First-principles data

PBEsol ΔSCF on r²SCAN+rVV10 geometries gives an N atom (in C6H15NSi; bonded to 2 C and Si, and to W of the surface) of reacted SiH3(NiPr2) (split into C6H16NSi (on W) and H (on W)) on pristine W(110) (coverage = 0.88/nm2) (remark: its lab check passed, but had no case like this; other products may be lower) a N 1s core-electron binding energy (CEBE) from E<sub>F</sub> on a scale anchored to one measured line of 398.75 eV.
r2SCAN predicts that an In atom (bonded to 7 O; to 6 O without the defect; 2.84 Å from the defect) at interstitial H (charge +1; as a hydroxyl; nearest metals In at 2.7 Å, Ga at 2.7 Å, In at 2.8 Å, In at 2.8 Å and Ga at 3.2 Å) in amorphous In-Ga-Zn oxide (In:Ga:Zn = 4:2:3) (remark: not checked against measurements; a learned potential made the glass; without the cell's charged background, about 0.2 eV higher per unit of positive charge; with the core hole its sign may differ) has a ΔE<sub>B</sub>(In 1s, initial state) with respect to the pristine-film In average of 0.37 eV and an initial-state contribution to the In 1s binding energy shift, referenced to the same atom with no defect present of 0.32 eV.